K2HfWO6 [Fm-3m, #225] was studied in HSE06, where its V/N equals 12.9 Å^3/atom.
Rb3AgMg4Sb4 [I4mm, #107] was studied in PBEsol, where its V/N equals 32.1 Å^3/atom.
Within PET-OMAD-S (machine-learned potential), ordered Ta0.5Nb0.5W [F-43m, #216] (remark: without LO-TO splitting) is found to have an ω_max(Γ) of 228 cm⁻¹.
Sc2InAl3N6 [P-3m1, #164] ((0001) plane strained biaxially by -0.8%) was studied in HSE06, where its theoretical band gap equals 2.38 eV.
Within PBEsol, LaAuPdIn [R3m, #160] is found to have an electron-phonon resistivity at 300 K of 32.7 μΩ cm.
Within HSE06, In2Al4N3As3 [P3m1] (remark: doubtful: it includes the strain energy of another functional's geometry) is found to have a ΔE_f of -0.36 eV/atom.
Within HSE06, AuRhIn2 [P4/mmm] (on the lattice of IrRhIn2) is found to have a theoretical band gap of 0.00 eV.
Cd3BeSeTe3 [R3m] was studied in r²SCAN+D3(BJ), where its hole conductivity effective mass (directional harmonic mean) equals 0.274 mₑ.
Within r2SCAN, SrLaAsS [R3m, #160] is found to have a ΔE_f of -2.09 eV/atom.
Y2CoRu3P4 [C222] was studied in PBEsol, where its polycrystalline longitudinal elastic wave velocity v_l equals 6.511 km/s, its transverse acoustic velocity v_T in polycrystalline form equals 3.732 km/s and its elastic-constant Debye temperature T_D equals 503.1 K.
Within r²SCAN+D4, Zn2SeTe [P3m1] is found to have a CBM effective mass of 0.13 mₑ.
Y4P3Sb [Cmmm] was studied in HSE06, where its near-Fermi-level density of states (DOS, window half-width ≈ 0.2 eV) equals 0.067 states/eV per atom.
Within r2SCAN, In3AlSb4 [P-43m] is found to have a theoretical band gap of 0.52 eV.
Within PBEsol, ordered Rb0.5Na0.5AgSe [P-3m1, #164] is found to have a VRH shear modulus G of 15.88 GPa, a Hill-averaged Young's modulus of 41.13 GPa, an elastic stiffness constant C11 of 88.13 GPa, an elastic stiffness constant C12 of 44.17 GPa, an elastic stiffness constant C13 of 20.70 GPa and an elastic stiffness constant C33 of 26.10 GPa.
Within MACE-MPA-0 (machine-learned potential), bcc K ((001) plane strained biaxially by -2%) is found to have an E_strained − E_unstrained of 0.502 meV atom⁻¹ and an average in-plane stress (σ_xx + σ_yy)/2 (tensile > 0) of -0.038 GPa.
RhB2 [Pmmn] was studied in AM05, where its V/N equals 9.0 Å^3/atom.
Within HSE06, Rh2CuZn3 [Cmmm] is found to have a lowest q = 0 optical phonon frequency ν_opt (minus sign if imaginary) of 82.19 cm⁻¹.
Experimentally, SnS2 (P-3m1) has a band gap of 2.28 eV (single crystal, p-type, halogen-free vapor transport, 5% excess sulfur). Within HSE06, SnS2 [Pnnm, #58] (with the lattice vectors of PbS2) is found to have a theoretical band gap of 0.86 eV.
Within r2SCAN, ordered MgS0.25Te0.75 [R3m, #160] is found to have a lattice constant a of 4.423 angstrom, a length of lattice vector c of 43.60 angstrom, a theoretical density of 3.453 g cm⁻³ and a mean nearest-neighbour distance of 2.661 angstrom.
NaLuSe2 [R-3m, #166] was studied in PET-OMat-S (machine-learned potential), where its V/N equals 25.1 Å^3/atom.
antifluorite Mg2C ((001) plane strained biaxially by -1.5%) was studied in PBEsol, where its V/N equals 12.9 Å^3/atom.
KMgCuSe2 [P2/c, #13] (P = 6 GPa) was studied in r2SCAN, where its ε_∞ (isotropic average) equals 5.201 and its direction-averaged n(0) equals 2.281.
Within r²SCAN+D3(BJ), HfZr2GeO8 [I-42m] is found to have a V/N of 10.8 Å^3/atom.
ordered Sn0.5Si0.5SSe [C2, #5] was studied in PBEsol, where its hole conductivity effective mass (directional harmonic mean) equals 0.626 mₑ, its VRH shear modulus G equals 11.20 GPa, its Hill-averaged Young's modulus equals 27.81 GPa, its ν_VRH equals 0.241 and its polycrystalline longitudinal elastic wave velocity v_l equals 2.914 km/s.